DFT results

PbVGe (P3₁12) | PET-OMat-S (machine-learned potential) | K0 51 GPa
PdCaPO₆ (P312) | HSE06 | K0 132 GPa
SnSSe (P2) | r²SCAN+D3(BJ) | K0 24 GPa
NiPtCo₆ (Pmm2) | EAM (force field) | K0 195 GPa